Calculated properties

* Sc2CoInC in P4/mmm: r²SCAN reflectivity (450 nm) 46 %, reflectivity (550 nm) 51 %, reflectivity (633 nm) 50 %, reflectivity (650 nm) 50 %
* Cs₃WBr₈ in Cmc2₁: r2SCAN+U+rVV10 E_form -1.27 eV/atom